DFT results

We ran DFT (PBEsol) on the band of the bend of OH bonded to Si (mixed with the Si-O stretch of OH bonded to Si; one mode per cell) at the reacting site before the step O-Hf(C5H5)(NMe2)(OH)* + H2O → O-Hf(C5H5)(OH)2* + HNMe2 (earlier: HfCp(NMe2)3 binds at O-H and loses NMe2 as HNMe2, then H2O replaces the grafted group's NMe2 with OH, releasing HNMe2) on α-cristobalite SiO2(101) with 4.9 single silanols per nm² (1.6 nm² cell) (remark: not checked against measurements; rough, from few k-points) and found that its infrared intensity (per cell, summed over both in-plane directions) is 200 km/mol. We ran r2SCAN+rVV10 on the band of the symmetric C-H stretch of CH3 bonded to Si (one mode per cell) at the reacting site after the step SiH3CH3(g) → SiH3* + CH3* (at the two atoms of one dimer (bare Si and bare Si)) on otherwise hydrogen-saturated 2×1 silicon (001) surface (A_cell = 2.4 nm²) (remark: not checked against measurements; the product may have lower forms) and found that its infrared intensity (per cell, field normal to the surface) is 1.8 km/mol.